orthorhombic Li5AsO in Pnma, No. 62
functional: DFT (r2SCAN)
theoretical density: 2.44 g cm⁻³
E_hull (compound itself excluded from the hull): 31 meV atom⁻¹
cohesive energy per atom: 3.23 eV per atom

hexagonal Gd3In5O12 in P-6m2, No. 187
functional: hybrid DFT (HSE06)
calculated energy band gap: 2.36 eV